formula	space group	method	magnetic moment [μB/atom]
Ta5As4	I4/m	r²SCAN	0.00
Ru2FrP2	Amm2	r²SCAN	0.00